Computed values

| formula | theory | remark | thermochemical threshold energy at 0 K [eV] |
|---|---|---|---|
| gas-phase GaCl2⁺ production via e⁻ + GaCl2(PH3) → GaCl2⁺ + PH3 + 2e⁻ | PBE0-D3(BJ)//ωB97X-D3(BJ) | not checked against measurements | 8.69 |
| gas-phase dissociative electron attachment e⁻ + HfCp2(NH2)2 → HfCp(NH2)2 + Cp⁻ | PBE0-D3(BJ)//ωB97X-D3(BJ) | not checked against measurements | 2.11 |